{"compound": "Ba₂Zn₂As₃", "space_group": "C2/m", "method": "r²SCAN+rVV10", "elastic modulus c44 [GPa]": 41.0, "elastic modulus c55 [GPa]": 36.1, "elastic modulus c66 [GPa]": 27.8, "elastic modulus c15 [GPa]": -7.8, "elastic modulus c25 [GPa]": 2.1, "elastic modulus c35 [GPa]": -1.8}
{"compound": "Ta₄W₃Mn", "space_group": "P4/mmm", "method": "r²SCAN", "elastic modulus c11 [GPa]": 397, "elastic modulus c12 [GPa]": 197, "elastic modulus c13 [GPa]": 173, "elastic modulus c33 [GPa]": 414, "elastic modulus c44 [GPa]": 82.4, "elastic modulus c66 [GPa]": 75.5}
{"compound": "calcium tellurite (CaTeO₃)", "space_group": "P2₁/c", "method": "r²SCAN", "elastic modulus c44 [GPa]": 24.7, "elastic modulus c55 [GPa]": 18.9, "elastic modulus c66 [GPa]": 16.0, "elastic modulus c15 [GPa]": -4.0, "elastic modulus c25 [GPa]": 6.4, "elastic modulus c35 [GPa]": -9.9}
{"compound": "Nb₅Si₃B", "space_group": "P6₃/mcm", "method": "r²SCAN", "elastic modulus c11 [GPa]": 409, "elastic modulus c12 [GPa]": 125, "elastic modulus c13 [GPa]": 121, "elastic modulus c33 [GPa]": 366, "elastic modulus c44 [GPa]": 134}
{"compound": "CaNbO₄", "space_group": "P1̄", "method": "r²SCAN", "elastic modulus c24 [GPa]": 8.2, "elastic modulus c25 [GPa]": 5.0, "elastic modulus c26 [GPa]": -9.8, "elastic modulus c34 [GPa]": 28.6, "elastic modulus c35 [GPa]": 16.0, "elastic modulus c36 [GPa]": 8.1}
{"compound": "VNi2Rh6", "space_group": "C2/m", "method": "r²SCAN", "elastic modulus c11 [GPa]": 412, "elastic modulus c12 [GPa]": 197, "elastic modulus c13 [GPa]": 137, "elastic modulus c22 [GPa]": 351, "elastic modulus c23 [GPa]": 189, "elastic modulus c33 [GPa]": 426}
{"compound": "Zn₃CrN₄", "space_group": "Pmn2₁", "method": "r²SCAN", "elastic modulus c44 [GPa]": 61.0, "elastic modulus c55 [GPa]": 63.4, "elastic modulus c66 [GPa]": 63.3}
{"compound": "La₂NiPtZn₄", "space_group": "Amm2", "method": "r²SCAN", "elastic modulus c11 [GPa]": 100, "elastic modulus c12 [GPa]": 92.6, "elastic modulus c13 [GPa]": 45.9, "elastic modulus c22 [GPa]": 128, "elastic modulus c23 [GPa]": 61.9, "elastic modulus c33 [GPa]": 115}
{"compound": "ScIrZn4", "space_group": "F-43m", "method": "r²SCAN", "elastic modulus c11 [GPa]": 278, "elastic modulus c12 [GPa]": 82.7, "elastic modulus c44 [GPa]": 89.1}
{"compound": "Sr₃YFe₂O₉", "space_group": "P3̄m1", "method": "r²SCAN+U", "elastic modulus c11 [GPa]": 239, "elastic modulus c12 [GPa]": 97.5, "elastic modulus c13 [GPa]": 88.8, "elastic modulus c33 [GPa]": 182, "elastic modulus c44 [GPa]": 78.2, "elastic modulus c14 [GPa]": 7.3}
{"compound": "Co₇NiP₄", "space_group": "Pm", "method": "r²SCAN", "elastic modulus c46 [GPa]": 2.6}
{"compound": "Ta2NiAs", "space_group": "P21/m", "method": "r²SCAN", "elastic modulus c46 [GPa]": -22.9}
{"compound": "C₂₄H₂₈B₂N₁₆O₂Sr", "space_group": "P1̄", "method": "r²SCAN+rVV10", "elastic modulus c24 [GPa]": 0.7, "elastic modulus c25 [GPa]": 2.2, "elastic modulus c26 [GPa]": -1.4, "elastic modulus c34 [GPa]": -4.2, "elastic modulus c35 [GPa]": 4.1, "elastic modulus c36 [GPa]": -1.5}
{"compound": "Sr₃BN₃", "space_group": "P4/mmm", "method": "r²SCAN", "elastic modulus c11 [GPa]": 138, "elastic modulus c12 [GPa]": 36.8, "elastic modulus c13 [GPa]": 41.3, "elastic modulus c33 [GPa]": 135, "elastic modulus c44 [GPa]": 4.7, "elastic modulus c66 [GPa]": 51.8}
{"compound": "TaNiRh", "space_group": "P6₃/mmc", "method": "r²SCAN", "elastic modulus c11 [GPa]": 412, "elastic modulus c12 [GPa]": 254, "elastic modulus c13 [GPa]": 131, "elastic modulus c33 [GPa]": 494, "elastic modulus c44 [GPa]": 68.5}
{"compound": "W2O2(PO4)(P2O7)", "space_group": "P-1", "method": "r²SCAN+U", "elastic modulus c45 [GPa]": 0.6, "elastic modulus c46 [GPa]": 2.9, "elastic modulus c56 [GPa]": 2.7}